DFT results

Crystal	Space group	Case	Method	Result
Mn3As	Cmcm	j: 0.65, double counting: fixed, bands: r2scan, kelvin: 600	r2SCAN+DMFT at 600 K with J = 0.65 eV and a fixed double counting, paramagnetic, with an assumed rate for phonons	paramagnetic ρ_DMFT(600 K) 198 uOhm cm; paramagnetic DMFT Seebeck coefficient at 600 K 0.6 uV/K
FeCo5Al4	R-3m	u: 7.5, double counting: fixed, bands: r2scan, kelvin: 600	r2SCAN+DMFT at 600 K with U = 7.5 eV and a fixed double counting, paramagnetic, with an assumed rate for phonons	paramagnetic ρ_DMFT(600 K) 223 uOhm cm; paramagnetic DMFT Seebeck coefficient at 600 K -29 uV/K
GaCo4Mn3	I4/mmm	j: 0.62, double counting: fixed, bands: r2scan, kelvin: 600	r2SCAN+DMFT at 600 K with J = 0.62 eV and a fixed double counting, paramagnetic, with an assumed rate for phonons	paramagnetic ρ_DMFT(600 K) 135 uOhm cm; paramagnetic DMFT Seebeck coefficient at 600 K -1 uV/K
MnPtSb	F-43m	-	r2SCAN+DMFT at 600 K with a fixed double counting, paramagnetic, with an assumed rate for phonons	paramagnetic ρ_DMFT(600 K) 170 uOhm cm; paramagnetic DMFT Seebeck coefficient at 600 K 14 uV/K
Ni2CuO4	Fd-3m	double counting: fixed, bands: r2scan, kelvin: 600	r2SCAN+DMFT at 600 K with a fixed double counting, paramagnetic, with an assumed rate for phonons	paramagnetic ρ_DMFT(600 K) 169 uOhm cm
IrFe	P-6m2	j: 1.05, double counting: fixed, bands: r2scan, kelvin: 600	r2SCAN+DMFT at 600 K with J = 1.05 eV and a fixed double counting, paramagnetic, with an assumed rate for phonons	paramagnetic ρ_DMFT(600 K) 57 uOhm cm; paramagnetic DMFT Seebeck coefficient at 600 K -3 uV/K
CoFe2B2	P4/mbm	j: 1.05, double counting: fixed, bands: r2scan, kelvin: 600	r2SCAN+DMFT at 600 K with J = 1.05 eV and a fixed double counting, paramagnetic, with an assumed rate for phonons	paramagnetic ρ_DMFT(600 K) 106 uOhm cm
Ta2Fe3Ga	P63/mmc	j: 1.8, double counting: fixed, bands: r2scan, kelvin: 600	r2SCAN+DMFT at 600 K with J = 1.8 eV and a fixed double counting, paramagnetic, with an assumed rate for phonons	paramagnetic ρ_DMFT(600 K) 158 uOhm cm; paramagnetic DMFT Seebeck coefficient at 600 K 1 uV/K